First-principles data

[ωB97X-D3(BJ)] CoH(PF3)3 + H2 → CoH3(PF3)3 (gas phase, oxidative addition): Hirshfeld charge q_Co in reactant 1 = -0.18 e, reacting H–H bond distance in reactant 2 = 0.76 angstrom, Mayer bond order of the reacting H–H bond in the second reactant = 1.00